Relaxed structures from a DFT study of Ge on Te's site in Bi3SbTe6 (R-3m)

They can include metastable forms and reference structures, such as a clean host or a free molecule. Learned potentials proposed many of the starting structures, and made any amorphous part.

A periodic cell (Bi18GeSb6Te35, charge -1, atomic moments summing to 0.6 μB), relaxed in r2SCAN+rVV10:
60
Lattice="-4.3691 -2.5225 -10.4233 8.7383 5.045 -10.4233 0 -15.1351 0" pbc="T T T"
Bi 4.351 0.138 -18.969
Sb 4.351 -7.579 -18.792
Te 4.36 -10.055 -17.12
Te 2.226 -6.325 -17.075
Te 4.369 -2.458 -17.076
Te 2.171 1.25 -17.125
Te -0.016 -12.687 -14.188
Te 4.406 -12.586 -14.214
Te 2.238 -8.798 -14.19
Te 4.362 -5.092 -14.191
Te -0.047 -5.017 -14.185
Te 2.111 -1.235 -14.196
Te 6.609 -1.22 -14.201
Te 6.525 -8.809 -14.14
Sb -0.01 -15.139 -12.462
Bi -2.204 -11.374 -12.471
Bi 2.226 -11.372 -12.496
Sb 4.388 -7.563 -12.471
Bi 0.011 -7.549 -12.468
Bi 2.171 -3.778 -12.467
Bi 6.586 -3.785 -12.484
Bi 4.365 0.05 -12.507
Bi -2.277 -3.714 -12.344
Bi 6.696 3.86 -12.3
Te -2.178 -13.859 -10.408
Te 0.002 -10.095 -10.422
Te 4.36 -10.091 -10.434
Te -2.178 -6.319 -10.422
Te 2.186 -6.306 -10.424
Te 6.547 -6.288 -10.425
Ge -4.365 -2.522 -10.423
Te 0.012 -2.525 -10.413
Te 4.369 -2.513 -10.423
Te 8.735 -2.519 -10.421
Te 6.548 1.244 -10.434
Te 2.184 1.26 -10.425
Bi -2.306 -16.463 -8.519
Bi 6.67 -8.915 -8.541
Bi -2.216 -8.824 -8.365
Bi 2.209 -8.828 -8.371
Bi 4.358 -5.064 -8.376
Sb -0.021 -5.05 -8.373
Bi 2.15 -1.246 -8.361
Bi 6.573 -1.236 -8.36
Sb 4.382 2.529 -8.381
Bi 0.002 -12.656 -8.348
Te 2.255 -11.377 -6.654
Te 4.434 -7.601 -6.673
Te 0.007 -7.519 -6.655
Te -2.154 -3.805 -6.698
Te 2.128 -3.815 -6.655
Te 4.379 0.076 -6.652
Te -2.241 -11.39 -6.648
Te -0.038 -0.026 -6.634
Te 0 -10.154 -3.764
Te 2.143 -6.292 -3.766
Te 2.198 -13.856 -3.729
Te 0.001 -2.558 -3.732
Sb 0.018 -5.033 -2.055
Bi 0.018 -12.751 -1.879

A periodic cell (Bi18GeSb6Te35, charge +1, atomic moments summing to 0.6 μB), relaxed in r2SCAN+rVV10:
60
Lattice="-4.3691 -2.5225 -10.4233 8.7383 5.045 -10.4233 0 -15.1351 0" pbc="T T T"
Bi 4.455 0.196 -18.993
Sb 4.36 -7.52 -18.809
Te 2.226 -6.299 -17.125
Te 4.328 -2.436 -17.121
Te 2.156 1.211 -17.14
Te 4.292 -9.891 -16.913
Te 0.066 -5.148 -14.394
Te 4.352 -12.61 -14.239
Te 4.314 -5.082 -14.159
Te 6.581 -1.282 -14.161
Te 2.096 -1.22 -14.159
Te 0.021 -12.694 -14.143
Te 2.247 -8.804 -14.119
Te 6.51 -8.76 -14.14
Bi -2.238 -3.883 -12.792
Bi 6.52 3.743 -12.625
Bi -2.227 -11.42 -12.459
Bi 0 -7.576 -12.489
Bi 2.14 -3.816 -12.524
Bi 6.589 -3.832 -12.452
Sb -0.012 -15.128 -12.433
Bi 2.183 -11.332 -12.386
Sb 4.391 -7.55 -12.396
Bi 4.377 -0.007 -12.429
Te -2.184 -6.306 -10.481
Te 6.576 1.289 -10.465
Te -2.195 -13.883 -10.355
Te -0.003 -10.093 -10.414
Te 4.453 -10.083 -10.414
Te 2.152 -6.292 -10.43
Te 6.587 -6.331 -10.405
Ge -3.407 -2.505 -10.414
Te -0.485 -2.537 -10.396
Te 4.273 -2.521 -10.432
Te 2.156 1.245 -10.407
Sb 4.366 -12.597 -8.466
Bi -2.236 -8.76 -8.381
Bi 2.16 -8.837 -8.428
Sb -0.047 -5.077 -8.404
Bi 4.369 -5.045 -8.435
Bi 6.56 -1.228 -8.427
Bi -0.011 -12.59 -8.328
Bi 2.138 -1.244 -8.312
Bi 6.537 -8.78 -8.248
Bi -2.244 -16.296 -8.016
Te -2.254 -11.319 -6.663
Te 2.271 -11.347 -6.698
Te 0.01 -7.529 -6.652
Te 2.127 -3.845 -6.7
Te 4.343 0.048 -6.707
Te 4.376 -7.571 -6.621
Te -2.155 -3.866 -6.599
Te 0.094 -15.024 -6.424
Te -0.097 -2.69 -3.937
Te 2.238 -13.82 -3.837
Te -0.018 -10.166 -3.76
Te 2.127 -6.341 -3.754
Sb -0.005 -5.096 -2.069
Bi 0.109 -12.801 -1.875
Te -0.007 -7.564 -0.015

A periodic cell (Bi18GeSb6Te35, charge +3, atomic moments summing to 0.6 μB), relaxed in r2SCAN+rVV10:
60
Lattice="-4.3691 -2.5225 -10.4233 8.7383 5.045 -10.4233 0 -15.1351 0" pbc="T T T"
Sb 4.324 -7.563 -18.837
Bi 4.317 -0.074 -18.676
Te 2.232 -6.331 -17.134
Te 4.326 -2.549 -17.06
Te 2.053 -13.944 -17.049
Te 4.206 -9.946 -16.895
Te 6.401 -8.793 -14.262
Te -0.015 -5.115 -14.316
Te 0.024 -12.651 -14.207
Te 4.359 -12.614 -14.248
Te 4.317 -5.119 -14.17
Te 2.164 -1.219 -14.206
Te 2.173 -8.78 -14.114
Te 6.595 -1.293 -14.108
Bi -2.164 -3.808 -12.712
Bi 2.151 -3.804 -12.552
Sb 0.088 0.052 -12.552
Bi 6.495 3.749 -12.62
Bi -2.222 -11.373 -12.548
Bi 2.183 -11.323 -12.417
Bi -0.055 -7.574 -12.409
Sb 4.338 -7.576 -12.421
Bi 6.522 -3.83 -12.41
Bi 4.393 -0.009 -12.419
Te -2.238 -14.045 -10.429
Te 2.15 -13.891 -10.425
Te -0.053 -10.153 -10.432
Te 4.402 -10.098 -10.426
Te 6.582 -6.384 -10.444
Te 2.14 -6.292 -10.436
Te -2.236 -6.241 -10.44
Te 8.726 -2.569 -10.435
Te -0.167 -2.487 -10.425
Te 4.291 -2.533 -10.435
Ge -2.77 -1.608 -10.413
Te 6.563 1.297 -10.425
Bi 2.139 -8.849 -8.464
Bi 6.513 -1.288 -8.463
Sb 4.313 2.49 -8.451
Bi -2.206 -8.815 -8.447
Sb -0.015 -5.093 -8.415
Bi 4.368 -5.068 -8.447
Bi -0.02 -12.643 -8.304
Bi 6.463 -8.836 -8.257
Bi 2.15 -1.264 -8.303
Bi -2.231 -1.287 -7.652
Te 2.213 -11.363 -6.707
Te -2.274 -11.346 -6.71
Te 0 -7.521 -6.707
Te 2.143 -3.864 -6.703
Te 4.374 0.029 -6.705
Te 4.326 -7.595 -6.64
Te -2.135 -3.997 -6.476
Te 0.189 0.109 -6.326
Te 2.28 1.314 -3.951
Te -0.069 -10.074 -3.896
Te -0.036 -2.672 -3.839
Te 2.093 -6.317 -3.745
Bi -0.014 -12.586 -2.288
Sb -0.019 -5.063 -1.992

A periodic cell (Bi18GeSb6Te35, charge -2), relaxed in r2SCAN+rVV10 with forces of up to 0.10 eV/Å left:
60
Lattice="-4.3691 -2.5225 -10.4233 8.7383 5.045 -10.4233 0 -15.1351 0" pbc="T T T"
Sb 4.356 -7.589 -18.793
Bi 4.373 -0.006 -18.787
Te 4.415 -10.049 -17.144
Te 2.228 -6.317 -17.059
Te 2.155 1.24 -17.078
Te 4.377 -2.508 -17.009
Te 4.36 2.512 -14.257
Te 2.242 -8.797 -14.203
Te 6.512 -8.813 -14.211
Te 0.008 -5.008 -14.199
Te 6.584 -1.236 -14.194
Te 0 -12.718 -14.119
Te 4.326 -5.084 -14.123
Te 2.088 -1.246 -14.116
Bi -2.172 -11.353 -12.493
Bi 2.193 -11.358 -12.483
Bi 0.013 -7.545 -12.503
Sb 4.383 -7.548 -12.471
Bi 6.563 -3.789 -12.484
Bi 4.367 0.008 -12.48
Bi 6.562 3.767 -12.489
Bi -2.018 -3.699 -12.282
Bi 2.043 -3.707 -12.282
Sb -0.004 -0.159 -12.249
Te 2.193 -13.852 -10.413
Te -2.199 -13.848 -10.423
Te -0.002 -10.086 -10.425
Te 4.372 -10.088 -10.422
Te 8.713 -10.086 -10.427
Te -2.192 -6.326 -10.436
Te 2.198 -6.329 -10.426
Te 6.553 -6.304 -10.423
Ge 0.003 -2.52 -10.427
Te 4.397 -2.526 -10.419
Te 6.554 1.264 -10.425
Sb -0.001 -4.878 -8.611
Bi -2.035 -1.338 -8.577
Bi 2.024 -1.344 -8.562
Bi -0.014 -12.631 -8.35
Bi -2.193 -8.818 -8.362
Bi 2.171 -8.827 -8.355
Bi 6.55 -8.819 -8.36
Bi 6.547 -1.243 -8.359
Sb 4.364 2.495 -8.383
Bi 4.354 -5.073 -8.346
Te -0.001 -7.46 -6.732
Te -2.088 -3.795 -6.736
Te 2.098 -3.805 -6.727
Te -0.005 -0.033 -6.654
Te 4.335 0.044 -6.722
Te -2.241 -11.38 -6.644
Te 2.246 -11.399 -6.636
Te 4.356 -7.576 -6.571
Te 0.013 -10.081 -3.851
Te 2.119 -6.259 -3.789
Te 0.036 -2.56 -3.704
Te 2.268 1.284 -3.695
Bi 0.01 -12.583 -2.072
Sb 0 -5.015 -2.047
Te -0.001 -7.565 -0.003

A periodic cell (Bi18GeSb6Te35), relaxed in r2SCAN+rVV10:
60
Lattice="-4.3691 -2.5225 -10.4233 8.7383 5.045 -10.4233 0 -15.1351 0" pbc="T T T"
Te 4.365 -5.039 -20.838
Sb 4.383 -7.63 -18.782
Bi 4.393 -0.009 -18.846
Te 4.41 -10.074 -17.166
Te 2.107 -13.914 -17.117
Te 2.263 -6.355 -17.061
Te 4.427 -2.5 -17.043
Te -0.044 -12.55 -14.336
Te 2.236 -8.844 -14.16
Te 6.455 -8.804 -14.192
Te 0.043 -5.034 -14.183
Te 2.123 -1.228 -14.2
Te 4.372 2.491 -14.226
Te 4.309 -5.095 -14.14
Te 6.611 -1.187 -14.127
Sb -0.172 -15.187 -12.674
Bi -2.171 -3.748 -12.564
Bi 2.159 -11.367 -12.544
Bi -2.185 -11.339 -12.514
Bi 6.504 -3.782 -12.484
Bi 6.544 -11.339 -12.446
Bi 0.025 -7.545 -12.423
Sb 4.373 -7.523 -12.44
Bi 4.347 -0.01 -12.431
Bi 2.072 -3.595 -12.244
Te -2.223 -13.842 -10.463
Ge 0.372 -1.841 -10.473
Te 4.339 -10.15 -10.441
Te 0.001 -10.131 -10.435
Te -2.146 -6.251 -10.412
Te 2.209 -6.287 -10.413
Te 6.561 -6.307 -10.444
Te 4.403 -2.523 -10.372
Te 1.89 0.801 -10.404
Te 6.537 1.262 -10.391
Bi -1.958 -1.278 -8.645
Bi 2.207 -8.838 -8.455
Bi -0.028 -12.671 -8.366
Bi -2.22 -8.854 -8.43
Bi 6.566 -8.827 -8.426
Bi 4.398 -5.094 -8.357
Sb 0.039 -5.042 -8.285
Bi 6.591 -1.257 -8.316
Sb 4.359 2.472 -8.29
Bi 2.191 -1.423 -8.145
Te 2.217 -11.364 -6.675
Te 4.377 -7.601 -6.654
Te 0.014 -7.468 -6.714
Te -2.098 -3.752 -6.726
Te -2.245 -11.379 -6.647
Te -0.047 -0.028 -6.573
Te 2.172 -3.962 -6.507
Te 4.481 0.083 -6.541
Te 2.103 -13.901 -3.939
Te -0.028 -10.045 -3.839
Te 2.109 -6.253 -3.688
Te 0.027 -2.585 -3.703
Bi -0.037 -12.581 -2.108
Sb 0.018 -5.058 -1.899
Te 0.021 -15.115 -0.04

A periodic cell (Bi18GeSb6Te35, charge -1, atomic moments summing to 0.6 μB), relaxed in r2SCAN+rVV10:
60
Lattice="-4.3691 -2.5225 -10.4233 8.7383 5.045 -10.4233 0 -15.1351 0" pbc="T T T"
Sb 4.353 -7.581 -18.805
Bi 4.369 -0.009 -18.8
Te 4.415 -10.047 -17.14
Te 2.221 -6.33 -17.067
Te 2.156 1.237 -17.076
Te 4.381 -2.507 -17.009
Te 4.357 2.508 -14.256
Te 2.243 -8.811 -14.201
Te 6.519 -8.806 -14.207
Te 0.013 -5.015 -14.208
Te 6.582 -1.236 -14.192
Te -0.007 -12.762 -14.082
Te 4.319 -5.088 -14.121
Te 2.095 -1.25 -14.126
Bi -2.195 -11.35 -12.462
Bi 2.202 -11.362 -12.47
Sb 4.382 -7.556 -12.468
Bi 0.021 -7.544 -12.493
Bi 6.545 -3.79 -12.484
Bi 4.363 0.006 -12.469
Bi 6.565 3.759 -12.499
Bi -2.041 -3.703 -12.328
Bi 2.05 -3.7 -12.293
Sb 0.015 -0.14 -12.287
Te -2.197 -13.862 -10.413
Te 0 -10.091 -10.423
Te 4.374 -10.094 -10.424
Te 8.718 -10.086 -10.433
Te -2.189 -6.309 -10.44
Te 2.196 -6.321 -10.433
Te 6.554 -6.308 -10.425
Ge -0.008 -2.522 -10.425
Te 4.391 -2.526 -10.407
Te 8.733 -2.52 -10.421
Te 2.187 1.262 -10.408
Te 6.553 1.263 -10.423
Sb -0.017 -4.899 -8.563
Bi -2.062 -1.336 -8.531
Bi 2.032 -1.348 -8.531
Bi -0.023 -12.636 -8.353
Bi -2.205 -8.82 -8.378
Bi 2.191 -8.831 -8.381
Bi 6.556 -8.823 -8.368
Bi 4.352 -5.072 -8.353
Sb 4.372 2.494 -8.366
Bi 6.541 -1.234 -8.342
Te 0.003 -7.419 -6.767
Te 2.235 -11.385 -6.654
Te -2.093 -3.8 -6.718
Te 2.095 -3.823 -6.713
Te 4.34 0.048 -6.697
Te -2.246 -11.37 -6.646
Te 4.367 -7.587 -6.588
Te -0.009 -0.031 -6.637
Te 0.003 -10.074 -3.835
Te 2.128 -6.274 -3.763
Te 0.027 -2.571 -3.726
Te 2.273 1.3 -3.716
Bi 0.015 -12.588 -2.07
Sb -0.005 -5.016 -2.049

A periodic cell (Bi18GeSb6Te35, charge +4), relaxed in r2SCAN+rVV10:
60
Lattice="-4.3691 -2.5225 -10.4233 8.7383 5.045 -10.4233 0 -15.1351 0" pbc="T T T"
Te 4.387 -5.067 -20.795
Sb 4.368 -7.398 -19.021
Bi 4.362 -0.059 -18.852
Te 2.28 -6.334 -17.077
Te 2.231 1.287 -17.084
Te 4.374 -10.198 -16.988
Te 4.344 -2.496 -16.967
Ge 4.35 2.488 -15.693
Te -0.004 -5.027 -14.299
Te 2.249 -8.825 -14.163
Te 6.512 -8.836 -14.163
Te 4.365 -5.117 -14.203
Te 6.587 -1.215 -14.164
Te 0.04 -12.663 -14.131
Te 2.154 -1.201 -14.139
Sb -0.029 -15.147 -12.496
Bi -2.234 -11.355 -12.499
Sb 4.439 -7.588 -12.539
Bi -0.002 -7.525 -12.536
Bi -2.113 -3.802 -12.488
Bi 2.162 -3.825 -12.505
Bi 6.588 -3.812 -12.53
Bi 2.032 -11.255 -12.297
Bi 4.373 -0.183 -12.31
Bi 6.674 3.851 -12.254
Te 0.011 -10.095 -10.461
Te 4.371 -2.508 -10.467
Te 8.705 5.024 -10.478
Te -2.2 -13.875 -10.407
Te 4.374 -10.062 -10.37
Te -2.165 -6.333 -10.443
Te 2.18 -6.286 -10.381
Te 6.543 -6.28 -10.439
Te -0.009 -2.537 -10.407
Te 6.577 1.247 -10.372
Te 2.184 1.26 -10.343
Sb 0.148 -5.128 -8.606
Sb 4.224 2.437 -8.561
Bi 6.503 -8.809 -8.421
Bi -0.046 -12.602 -8.31
Bi 2.183 -8.864 -8.276
Bi 4.409 -5.126 -8.251
Bi 2.172 -1.309 -8.31
Bi -2.095 -1.214 -8.308
Bi 6.521 -1.246 -8.274
Bi -2.235 -8.754 -8.244
Te -2.286 -11.376 -6.667
Te 2.252 -11.425 -6.66
Te 0.026 -7.47 -6.659
Te 2.113 -3.861 -6.671
Te 4.336 0.094 -6.656
Te -2.252 -3.74 -6.586
Te 0.027 0.012 -6.552
Te 4.381 -7.603 -6.549
Te 0.014 -10.102 -3.872
Te 2.256 -13.83 -3.762
Te 2.116 -6.277 -3.779
Te -0.027 -2.559 -3.743
Bi 0.019 -12.542 -2.061
Sb 0.015 -4.978 -2.118

A periodic cell (Bi18GeSb6Te35, charge +3, atomic moments summing to 0.6 μB), relaxed in r2SCAN+rVV10 with forces of up to 0.10 eV/Å left:
60
Lattice="-4.3691 -2.5225 -10.4233 8.7383 5.045 -10.4233 0 -15.1351 0" pbc="T T T"
Bi 4.491 -0.055 -18.851
Sb 4.373 -7.539 -18.79
Te 2.172 -13.859 -17.314
Te 4.403 -10.014 -17.102
Te 2.276 -6.333 -17.059
Te 4.375 -2.484 -16.98
Ge 2.612 -13.589 -14.629
Te 0.06 -5.033 -14.268
Te 0.075 -12.687 -14.154
Te 2.28 -8.814 -14.169
Te 6.522 -8.814 -14.177
Te 4.375 -5.103 -14.195
Te 6.603 -1.178 -14.154
Te 2.171 -1.146 -14.139
Bi 6.586 -3.771 -12.558
Bi 0.037 -7.559 -12.54
Sb 4.43 -7.555 -12.484
Bi -2.13 -3.821 -12.513
Bi 2.192 -3.92 -12.361
Bi -2.296 -11.253 -12.335
Bi 2.176 -11.266 -12.332
Bi 6.653 -11.271 -12.31
Sb -0.088 -0.056 -12.339
Bi 4.432 -0.132 -12.25
Te -2.177 -13.865 -10.439
Te 2.182 -13.868 -10.356
Te -4.347 -10.058 -10.439
Te 0.031 -10.071 -10.414
Te 4.366 -10.046 -10.409
Te -2.127 -6.31 -10.432
Te 2.226 -6.291 -10.438
Te 6.57 -6.241 -10.443
Te 0.009 -2.514 -10.44
Te 4.404 -2.504 -10.434
Te 6.59 1.257 -10.389
Sb 4.251 -12.67 -8.527
Bi 6.568 -8.693 -8.451
Sb 0.026 -5.054 -8.375
Bi -0.028 -12.608 -8.334
Bi 2.199 -8.867 -8.281
Bi -2.209 -8.816 -8.319
Bi 4.367 -5.105 -8.279
Bi 2.165 -1.279 -8.33
Bi -2.11 -1.219 -8.304
Bi 6.537 -1.205 -8.262
Te 2.258 -11.406 -6.651
Te -2.095 -3.788 -6.671
Te 4.355 0.116 -6.653
Te 0.024 -15.116 -6.554
Te -2.237 -11.37 -6.617
Te 4.397 -7.583 -6.556
Te 0.018 -7.468 -6.643
Te 2.144 -3.813 -6.613
Te 0.054 -10.041 -3.844
Te 2.132 -6.255 -3.761
Te -0.017 -2.549 -3.752
Te 2.258 1.303 -3.727
Bi 0 -12.541 -2.082
Sb 0.037 -4.987 -2.051
Te -0.013 -15.138 -0.072

A periodic cell (Bi18GeSb6Te35, charge +3, atomic moments summing to 0.6 μB), relaxed in r2SCAN+rVV10:
60
Lattice="-4.3691 -2.5225 -10.4233 8.7383 5.045 -10.4233 0 -15.1351 0" pbc="T T T"
Te 4.361 -5.053 -20.815
Sb 4.337 -7.523 -18.864
Bi 4.29 -0.018 -18.76
Te 4.464 -10.006 -17.182
Te 2.096 -13.911 -17.039
Te 2.245 -6.379 -17.016
Te 4.322 -2.502 -16.923
Te -0.044 -5.023 -14.288
Te 4.354 -5.154 -14.194
Te 0.033 -12.651 -14.131
Te 2.218 -8.82 -14.073
Te 2.147 -1.199 -14.134
Te 6.567 -1.219 -14.074
Te 6.402 -8.856 -13.983
Bi -2.238 -11.33 -12.553
Bi 2.159 -3.825 -12.556
Bi -0.058 -7.496 -12.511
Bi 6.578 -3.853 -12.512
Sb -0.016 -15.131 -12.45
Bi -2.176 -3.772 -12.443
Bi 2.057 -11.295 -12.265
Sb 4.269 -7.524 -12.314
Bi 4.339 -0.127 -12.268
Bi 6.359 -11.44 -12.212
Te -2.215 -13.801 -10.467
Te 0.035 -2.566 -10.467
Te -0.013 -10.082 -10.428
Te 8.637 -10.133 -10.444
Te -2.204 -6.298 -10.384
Te 2.16 -6.287 -10.392
Te 6.54 -6.303 -10.383
Te 4.353 -2.521 -10.43
Te 2.132 -13.891 -10.347
Te 4.312 -10.033 -10.284
Te 6.558 1.209 -10.289
Bi -2.197 -16.391 -8.678
Bi -0.074 -12.534 -8.377
Sb 0.007 -5.077 -8.433
Bi 2.203 -1.347 -8.378
Sb 4.295 -12.641 -8.333
Bi 6.49 -8.871 -8.334
Bi -2.28 -8.769 -8.252
Bi 2.131 -8.808 -8.223
Bi 4.363 -5.146 -8.246
Bi 6.533 -1.292 -8.233
Te -2.079 -3.72 -6.756
Te -0.056 -15.155 -6.66
Te -2.281 -11.371 -6.637
Te 2.19 -11.398 -6.604
Te -0.052 -7.459 -6.581
Te 2.104 -3.839 -6.635
Te 4.316 0.05 -6.609
Te 4.357 -7.605 -6.495
Ge -2.119 -16.336 -5.169
Te -0.011 -10.119 -3.863
Te 2.073 -6.242 -3.774
Te 2.221 -13.844 -3.742
Te -0.12 -2.62 -3.56
Bi 0.012 -12.59 -2.02
Sb -0.025 -5.129 -1.896

A periodic cell (Bi18GeSb6Te35, charge +1, atomic moments summing to 0.6 μB), relaxed in r2SCAN+rVV10:
60
Lattice="-4.3691 -2.5225 -10.4233 8.7383 5.045 -10.4233 0 -15.1351 0" pbc="T T T"
Sb 4.351 -7.583 -18.854
Bi 4.32 -0.087 -18.797
Te 4.334 -10.043 -17.051
Te 2.249 -6.353 -17.117
Te 4.392 -2.586 -17.073
Te 2.224 1.245 -16.936
Ge 4.157 2.24 -15.204
Te 6.615 -1.287 -14.25
Te 0.019 -12.698 -14.209
Te 2.224 -8.818 -14.204
Te 0.007 -5.057 -14.244
Te 4.337 -5.129 -14.163
Te 2.096 -1.328 -14.249
Te 6.464 -8.83 -14.144
Bi 4.365 0.178 -13
Bi 2.317 -11.408 -12.695
Bi -2.175 -11.365 -12.452
Bi -0.032 -7.58 -12.487
Sb 4.381 -7.59 -12.487
Bi -2.152 -3.838 -12.493
Sb -0.009 -0.029 -12.497
Bi 2.179 -3.782 -12.421
Bi 6.549 -3.803 -12.45
Bi 6.658 -11.284 -12.234
Te -2.182 -13.924 -10.461
Te 0.095 -10.164 -10.504
Te 8.705 -10.104 -10.463
Te -2.223 -6.34 -10.453
Te 4.337 -10.116 -10.408
Te 6.523 -6.347 -10.427
Te -0.058 -2.538 -10.425
Te 4.358 -2.499 -10.444
Te 2.221 1.239 -10.398
Te 6.526 1.24 -10.417
Te 2.086 -6.303 -10.337
Bi 4.365 -4.987 -8.452
Sb 4.207 2.381 -8.543
Bi 0.002 -12.649 -8.429
Bi -2.158 -8.899 -8.44
Sb 0.038 -5.119 -8.432
Bi 2.141 -1.326 -8.42
Bi 6.546 -1.29 -8.388
Bi 2.197 -8.859 -8.333
Bi 6.484 -8.809 -8.322
Bi -2.187 -16.385 -8.227
Te 2.225 -11.452 -6.69
Te -2.259 -11.425 -6.706
Te -0.003 -7.533 -6.69
Te 2.089 -3.856 -6.69
Te 4.329 0.016 -6.718
Te 4.346 -7.551 -6.604
Te 0.002 -0.009 -6.585
Te -2.337 -3.733 -6.487
Te 0.005 -10.084 -3.827
Te 2.104 -6.297 -3.767
Te 2.252 1.282 -3.77
Te -0.058 -2.588 -3.735
Bi 0.018 -12.552 -2.073
Sb -0.012 -5.047 -2.055
Te 0.004 -7.61 -0.02

A periodic cell (Bi18GeSb6Te35, charge +1, atomic moments summing to 0.6 μB), relaxed in r2SCAN+rVV10:
60
Lattice="-4.3691 -2.5225 -10.4233 8.7383 5.045 -10.4233 0 -15.1351 0" pbc="T T T"
Te 4.36 -5.082 -20.777
Sb 4.356 -7.408 -18.928
Bi 4.402 -0.04 -18.715
Te 2.256 -6.316 -17.092
Te 2.242 -13.799 -16.961
Te 4.354 -10.138 -16.978
Te 4.417 -2.54 -17.006
Ge 4.181 -12.417 -15.38
Te -0.018 -12.681 -14.214
Te 6.469 -8.865 -14.159
Te 2.23 -8.775 -14.207
Te 0.009 -5.052 -14.229
Te 4.362 -5.121 -14.19
Te 6.602 -1.216 -14.159
Te 2.177 -1.181 -14.132
Bi 2.464 -11.453 -12.988
Sb 4.383 -7.58 -12.455
Bi -2.134 -3.784 -12.467
Bi 2.171 -3.809 -12.467
Bi 6.592 -3.829 -12.53
Sb 0.011 -0.009 -12.464
Bi -2.133 -11.365 -12.444
Bi 0.015 -7.571 -12.399
Bi 6.486 3.731 -12.442
Bi 4.413 -0.101 -12.292
Te 4.386 -2.475 -10.466
Te 8.678 4.984 -10.464
Te -2.209 -13.893 -10.41
Te 2.206 -13.828 -10.383
Te 0.059 -10.117 -10.433
Te 4.362 -10.086 -10.418
Te -2.184 -6.301 -10.4
Te 2.177 -6.277 -10.411
Te 6.529 -6.289 -10.439
Te -0.004 -2.508 -10.435
Te 6.58 1.258 -10.359
Sb 4.244 -12.672 -8.508
Bi -0.063 -12.633 -8.366
Bi 2.169 -8.86 -8.365
Bi 6.506 -8.858 -8.438
Bi -2.088 -8.839 -8.449
Sb -0.014 -5.055 -8.403
Bi -2.237 -1.297 -8.359
Bi 2.149 -1.24 -8.373
Bi 4.349 -5.1 -8.285
Bi 6.571 -1.2 -8.29
Te -2.263 -11.37 -6.685
Te 2.222 -11.407 -6.685
Te 0.023 -7.48 -6.67
Te 2.116 -3.813 -6.653
Te 4.342 0.117 -6.66
Te 4.371 -7.59 -6.595
Te -2.155 -3.786 -6.579
Te -0.031 -0.02 -6.612
Te 0.039 -10.119 -3.811
Te 2.139 -6.285 -3.738
Te -0.019 -2.581 -3.745
Te 2.252 1.297 -3.736
Sb 0.017 -5.001 -2.101
Bi -0.013 -12.617 -2.014

A periodic cell (Bi18GeSb6Te35), relaxed in r2SCAN+rVV10:
60
Lattice="-4.3691 -2.5225 -10.4233 8.7383 5.045 -10.4233 0 -15.1351 0" pbc="T T T"
Te 4.335 -5.073 -20.787
Te 4.371 2.512 -20.827
Sb 4.337 -7.589 -18.773
Bi 4.353 -0.063 -18.67
Te 2.227 -6.344 -17.068
Te 4.367 -10.057 -16.993
Te 4.379 -2.566 -16.988
Te 2.337 1.346 -16.734
Ge 4.168 2.404 -14.945
Te -0.056 -12.683 -14.169
Te 2.226 -8.799 -14.178
Te 0.025 -5.068 -14.186
Te 2.098 -1.284 -14.169
Te 6.607 -1.251 -14.172
Te 6.486 -8.836 -14.099
Te 4.347 -5.133 -14.12
Bi 2.378 -11.474 -12.851
Bi 4.365 0.211 -12.834
Sb -0.031 -0.025 -12.459
Bi -2.168 -11.345 -12.375
Bi -0.005 -7.582 -12.406
Sb 4.365 -7.594 -12.41
Bi -2.128 -3.838 -12.434
Bi 2.203 -3.783 -12.386
Bi 6.543 -3.792 -12.404
Bi 6.692 3.851 -12.185
Te -2.195 -13.915 -10.383
Te 0.039 -10.132 -10.386
Te 4.349 -10.136 -10.378
Te 6.53 -6.356 -10.377
Te -2.228 -6.317 -10.377
Te 2.158 -6.331 -10.375
Te -0.032 -2.525 -10.387
Te 4.358 -2.47 -10.401
Te 6.507 1.254 -10.381
Te 2.205 1.269 -10.334
Sb 4.177 2.41 -8.515
Bi -0.035 -12.619 -8.36
Bi -2.14 -8.904 -8.414
Sb -0.021 -5.074 -8.36
Bi 4.338 -4.975 -8.428
Bi 2.17 -1.292 -8.364
Bi 2.191 -8.83 -8.324
Bi 6.497 -8.821 -8.252
Bi 6.557 -1.262 -8.32
Bi -2.135 -1.244 -8.218
Te 2.209 -11.415 -6.653
Te 4.328 0.045 -6.65
Te -2.274 -11.411 -6.63
Te -0.003 -7.523 -6.645
Te 4.35 -7.534 -6.579
Te -2.136 -3.822 -6.578
Te 2.097 -3.844 -6.644
Te 0.015 -0.003 -6.526
Te 0.002 -10.065 -3.759
Te 2.106 -6.296 -3.694
Te -0.033 -2.599 -3.675
Te 2.248 1.285 -3.719
Bi -0.007 -12.552 -2.014
Sb -0.013 -5.052 -1.978
